DFT results

- hexagonal Ti2V3CN4 [P-6m2, no. 187]: LDA average DOS within approximately ±0.2 eV of the Fermi level 0.623 states/eV per atom, maximum spin magnetic moment on a single atom 0.000 μ_B
- hexagonal Ni3Ag2Bi [P-6m2, no. 187]: PBEsol average DOS within approximately ±0.2 eV of the Fermi level 0.825 states/eV per atom, G_Hill 38.72 GPa, isotropic Young's modulus in the Voigt–Reuss–Hill (VRH) scheme 104.9 GPa, elastic tensor component C11 183.6 GPa, elastic tensor component C12 104.1 GPa, elastic tensor component C13 79.68 GPa
- tetragonal YRu2P2 [I4/mmm, no. 139]: r2SCAN+rVV10 average DOS within approximately ±0.2 eV of the Fermi level 0.350 states/eV per atom
- orthorhombic RhPt5 [Cmmm, no. 65], (010) biaxial strain, ε = -3%: TPSS average DOS within approximately ±0.2 eV of the Fermi level 1.796 states/eV per atom